Calculated properties

Within r2SCAN meta-GGA, Ge_Sn[0] (site 2 of 2) in monoclinic ordered Sn0.5Ge0.5Te in Pm (supercell of 32 atoms) (remark: doubtful: the k-points may have missed a band edge, or a crossing of bands) is found to have a calculated widest band gap in the vicinity of the Fermi level of 0.498 eV and a calculated highest occupied to lowest unoccupied eigenvalue gap of 0.498 eV.
Within HSE06 hybrid DFT, monoclinic TaPd3 in P21/m is found to have a calculated energy gap of 0.00 eV.